1. tantalum(III) nitride (P-62m), Sc dissolved, element-rich limits at μ_i = μ_i(pure element) or where a vacancy formation energy reaches zero, other compounds neglected: RPBE on r2SCAN geometries (remark: the same calculation in r2SCAN missed its lab check; may not be converged with the cell's size; this route is in doubt) equilibrium activation energy of diffusion by Ta vacancies, from its most stable site (Ta-rich) 6.14 eV, equilibrium activation energy of diffusion by Ta vacancies, from its most stable site (N-rich) 4.18 eV